MnCo2As (Fm-3m) by DFT (r2SCAN) => maximum local magnetic moment 3.43 μB, saturation magnetization 1.48 T, modulus of the electron spin polarization P(E_F) 100 %, energy of the lowest non-ferromagnetic order relative to the ferromagnetic state 224 meV per magnetic atom
Nb₂In₂CS₂ (R3̄m, rhombohedral) by r2SCAN, from the Fermi surface => average unscreened plasma frequency 5.24 eV
Al₃SbTe₃ (Pmm2, orthorhombic), (111) face by r2SCAN+rVV10 => surface formation energy 0.5 J/m^2
Li₄MgZr₁₅N₂₀ (I4/m, tetragonal) by DFT (r2SCAN) => magnetic moment 0.0 μB/atom
HfZn₂In (P4/mmm, tetragonal) by DFT (r2SCAN) => atomic volume 18 A^3/atom
MoSi (P6̄m2, hexagonal) by r2SCAN, from the Fermi surface => average unscreened plasma frequency 3.87 eV
Au₅Si₃ (P2/m, monoclinic) by DFT (r2SCAN) => atomic volume 20 A^3/atom
InTeI (P3m1, trigonal) by r2SCAN+rVV10 => magnetic moment 0.0 μB/atom